First-principles data

With r²SCAN+D3(BJ), we obtain for monoclinic ordered In0.5Ga0.5Cl3 [#5] (using the InAlCl6 cell parameters) a bulk modulus B0 of 21 GPa.
Calculations on K2NbRuO6 [Fm-3m] with DFT (PBEsol) yield a bulk modulus B0 of 192 GPa.
Calculations on La4Ag5Au [Amm2] with DFT (PBEsol) yield a bulk modulus B0 of 57 GPa.
With PET-OMAD-S (machine-learned potential), we obtain for hexagonal Zr3InN2 (zirconium indium nitride) [#194] a bulk modulus B0 of 152 GPa.
With r2SCAN meta-GGA, we obtain for TiVCu [Cmmm] (on the lattice of HfTiCu) (remark: doubtful) a bulk modulus B0 of 50 GPa.
Calculations on Hf2AlC MAX phase [P63/mmc] with DFT (PBEsol) yield a bulk modulus B0 of 144 GPa.
As measured, unstrained ZrMo2 (C15, Fd-3m) has a bulk modulus of 200.4 GPa (sample with 5% Mo second phase, 0.7% porosity, ultrasonic velocities). Calculations on cubic ZrMo2 intermetallic [#227] (using the ZrCo2 cell parameters) with MACE-MPA-0 (machine-learned potential) yield a bulk modulus B0 of 427 GPa.
Calculations on CaTiH4 [R-3m] with MACE-MPA-0 (machine-learned potential) yield a bulk modulus B0 of 68 GPa.